AgCu2Cl4 (silver copper chloride) [P-42m], neutral missing copper atom (VCu), 28-atom cell by HSE06 (remark: doubtful: the cells may be in different spin or electronic states, so their differences needn't come from the stated change) -> DOS within ~0.4 eV of E_F 0.147 states/eV per atom, spin polarisation in the vicinity of the Fermi level -65.02 %, largest single-site spin moment (m_max) 0.654 μB
intermetallic IrSn2 [Fm-3m], tin-site arsenic (AsSn), 1 in 16 by WC -> DOS within ~0.4 eV of E_F 0.429 states/eV per atom